Calculated properties

HISS gives Cl_i in amorphous InGaZnO4 generated with a cooling rate of 3 K/ps (average over sites, Fermi energy at the conduction band bottom, with respect to ½Cl2) (remark: a learned potential made the glass; not checked against measurements) a charged-state formation energy (q = -1) of -1.18 eV.
RPBE//rev-vdW-DF2 predicts that HCOO on Ru(10-15) precovered with 1.8 ethylbenzene molecules per nm² (1.69 nm² cell, PhEt: ethylbenzene) (remark: the same calculation in rev-vdW-DF2 missed its lab check on clean surfaces) has a formation energy relative to H2O(g), CH4(g) and H2(g) of 0.44 eV.
RPBE//rev-vdW-DF2 predicts that RuH2(PF3)2 adsorbed on Al/Ru-terminated RuAl(110) (remark: the same calculation in rev-vdW-DF2 missed its lab check; a bond is so stretched that an adsorbate may be little more than its pieces; a ligand is bound by another atom than usual) has a formation energy (reference phases: Ru(s), HF(g), PH3(g), H2(g)) of -3.57 eV.
RPBE//rev-vdW-DF2 predicts that CH2CCH adsorbed on the Hf/N termination of HfN(100) (remark: the same calculation in rev-vdW-DF2 missed its lab check) has a ΔE_form (ref. CH4(g) and H2(g)) of 4.04 eV.
r²SCAN+rVV10//rev-vdW-DF2 gives CHOH on Mo(321) with 6.3 preadsorbed Br atoms per nm² (slab area 1.11 × 10⁻¹⁴ cm² per cell) (remark: the same calculation in rev-vdW-DF2 missed its lab check on clean surfaces) a formation energy relative to CH4(g), H2O(g) and H2(g) of 1.31 eV and a shift in adsorption energy vs. the clean surface (positive if weaker) of 0.29 eV.
rev-vdW-DF2 predicts that SiH3SiH2 adsorbed on silicon-terminated NbSi2(10-12) after deposition of 13.7 at./nm² of silicon (slab area 1.53 × 10⁻¹⁴ cm² per cell) (remark: this method missed its lab check on clean surfaces; the layer has a lower arrangement that the search missed) has a ΔE_form (ref. SiH4(g) and H2(g)) of -0.81 eV.
HSE06 hybrid DFT predicts that an O vacancy in amorphous In2O3 (in cells of 150 atoms) (average over sites, Fermi energy at the conduction band bottom, with respect to ½O2) (remark: a learned potential made the glass; not checked against measurements; some of its traps are shallow in r2SCAN, and may ionise in a larger cell) has a charged-state formation energy (q = 0) of 3.12 eV.
RPBE//rev-vdW-DF2 gives SiH2Cl on EtCp-precovered (1.9 nm⁻²) Co/Si-terminated CoSi(100) (slab area 1.56 × 10⁻¹⁴ cm² per cell) (remark: the same calculation in rev-vdW-DF2 missed its lab check on clean surfaces) a formation energy relative to SiH4(g), HCl(g) and H2(g) of -1.25 eV.
rev-vdW-DF2 gives Al(C2H5)2Cp adsorbed on Al-terminated NiAl(100) (remark: this method missed its lab check; an adsorbate's ring lies on the surface, and has nearly left its metal) a formation energy (against Al(C2H5)2Cp(g)) of -2.90 eV and a reaction energy of formation from solid aluminum, gaseous CH4 and gaseous H2 of 5.73 eV.
rev-vdW-DF2 predicts that SiH3 adsorbed on Si-terminated Mo3Si(110) precovered with 14.8 F per nm² (1.35 nm² cell) (remark: this method missed its lab check on clean surfaces; the surface itself rearranges; the layer rearranges into a lower form than its reference; the layer has a lower arrangement that the search missed; may include a further rebuilding of the surface) has a ΔE_form (ref. SiH4(g) and H2(g)) of -0.13 eV and a shift in adsorption energy vs. the clean surface (positive if weaker) of 1.05 eV.
optB88-vdW//rev-vdW-DF2 predicts that SiH2I adsorbed on Si-terminated PtSi(011) (axes b < a < c) precovered with 6.3 I per nm² (1.58 nm² cell) (remark: the same calculation in rev-vdW-DF2 missed its lab check on clean surfaces; the surface itself rearranges) has a formation energy relative to SiH4(g), HI(g) and H2(g) of -0.58 eV and a shift in adsorption energy vs. the clean surface (positive if weaker) of 1.23 eV.
r²SCAN+rVV10//rev-vdW-DF2 predicts that SiH3SiH2 adsorbed on Ni-terminated δ-Ni2Si(100) (axes b < a < c) precovered with 2.9 CH2CHCH2 per nm² (1.05 nm² cell) (remark: the same calculation in rev-vdW-DF2 missed its lab check on clean surfaces; the layer rearranges into a higher form than its reference, and a lower one may exist; an adsorbate has partly split) has a ΔE_form (ref. SiH4(g) and H2(g)) of -1.96 eV.
rev-vdW-DF2 gives SiH3SiHSiH3 adsorbed on Si-terminated CoSi2(111) precovered with 5.4 Co per nm² (1.12 nm² cell) (remark: this method missed its lab check on clean surfaces; an adsorbed state may be short-lived) a ΔE_form (ref. SiH4(g) and H2(g)) of -3.41 eV.
HISS predicts that interstitial O near the Si2N2O/Si(001) interface (0.3 Å from interface 2 into the Si, 2×Si bonds at Q = 0, 2×Si bonds at Q = -2, E_F at Si valence-band top, chemical potential from the isolated O2 molecule) (remark: one site in one model; not checked against measurements) has a ΔH_f (q = 0) of -3.70 eV.
optB88-vdW//rev-vdW-DF2 predicts that additional O adatom on Al/Co-terminated CoAl(110) already covered with 6.6 O per nm² (slab area 0.91 × 10⁻¹⁴ cm² per cell) (remark: the same calculation in rev-vdW-DF2 missed its lab check on clean surfaces) has a ΔE_form (ref. H2O(g) and H2(g)) of -1.09 eV and a shift in adsorption energy vs. the clean surface (positive if weaker) of -0.17 eV.
r²SCAN+rVV10//rev-vdW-DF2 predicts that OH adsorbed on Ir(211) precovered with 1.8 CH2CHCH2 per nm² (1.09 nm² cell) (remark: the same calculation in rev-vdW-DF2 missed its lab check on clean surfaces) has a ΔE_form (ref. H2O(g) and H2(g)) of -0.67 eV and a shift in adsorption energy vs. the clean surface (positive if weaker) of 0.16 eV.
HSE06 hybrid DFT predicts that fluorine substituting for oxygen in amorphous gallium zinc oxide with Ga:Zn = 1:5 (averaged over sites, Fermi level at E_C, chemical potentials from ½F2 and ½O2) (remark: a learned potential made the glass; not checked against measurements) has a charged-state formation energy (q = +1) of -0.60 eV.
HISS gives O_i near the a-HfO2/a-Al2O3 interface (located 1.8 Å from interface 1 within a-HfO2, at q = +2 bonded to 2 Al + 1 O, at q = -2 bonded to 4 Al, E_F at the amorphous HfO2 VBM, vs molecular O2) (remark: one site in one model; not converged with the cell's size; its depth differs with its charge; not checked against measurements) a ΔH_f (q = -1) of 3.85 eV and a ΔH_f (q = -2) of 5.41 eV.
HSE06 hybrid DFT predicts that an O vacancy near the interface of amorphous La2O3 on amorphous HfO2 (2.2 Å into the amorphous HfO2 from interface 2, at a site bonded to 4 Hf, Fermi level at the VBM of amorphous La2O3, against O2 molecules) (remark: one site in one model; the defect moves or rebonds away from this site; not converged with the cell's size; a lower structure may be missing; not checked against measurements) has a ΔH_f (q = +2) of -0.93 eV.
rev-vdW-DF2 predicts that atomic H adsorbed on Al-terminated θ-CuAl2(001) precovered with 16.4 H per nm² (1.83 nm² cell) (remark: this method missed its lab check on clean surfaces; the surface itself rearranges; may include a further rebuilding of the surface) has a ΔE_f (vs. H2(g)) of -0.06 eV.
r2SCAN meta-GGA gives interstitial Si near the interface of HfO2/SiO2 on Si(001) (2.5 Å into the amorphous HfO2 from interface 2, the first interface of SiO2 with HfO2, bonded to 1 Hf + 3 O at charge +2, bonded to 1 Hf + 3 O at charge 0, Fermi level at the VBM of Si, against Si) (remark: one site in one model; includes a wider rearrangement of the stack; not converged with the cell's size; not checked against measurements) a ΔH_f (q = +2) of 0.16 eV.
r2SCAN meta-GGA predicts that interstitial O near the interface of monoclinic HfO2(001) on amorphous SiO2 (2.1 Å into the monoclinic HfO2 from interface 1, bonded to 1 O at charge +2, bonded to 1 Hf + 2 Si at charge -2, Fermi level at the VBM of monoclinic HfO2, against O2 molecules) (remark: one site in one model; includes a wider rearrangement of the stack; the defect moves or rebonds away from this site; its depth differs with its charge; not checked against measurements) has a ΔH_f (q = +2) of -1.32 eV.
HSE06 hybrid DFT predicts that interstitial O near the HfO2/Si(001) interface (0.6 Å into the Si from interface 2, the lower (001) face of Si against HfO2, bonded to 2 Si at charge 0, bonded to 1 Hf + 1 Si at charge -2, Fermi level at the VBM of Si, against O2 molecules) (remark: one site in one model; includes a wider rearrangement of the stack; its rebonding leaves an atom further out short of a bond; the defect moves or rebonds away from this site; its depth differs with its charge; not checked against measurements) has a ΔH_f (q = -1) of -2.11 eV.
HSE06+D3(BJ) predicts that W on Hf's site near the interface of amorphous HfO2 on monolayer WSe2 (2.7 Å into the amorphous HfO2 from interface 1, at a site bonded to 7 O, Fermi level at the VBM of monolayer WSe2, against bcc W and hcp Hf) (remark: one site in one model; includes a wider rearrangement of the stack; a hybrid's energy for a metal is a doubtful reference; not checked against measurements) has a ΔH_f (q = -2) of 11.02 eV.